Computed values

With HSE12s, we obtain for MgNiO₂ (#123) a computed band gap Eg of 4.68 eV.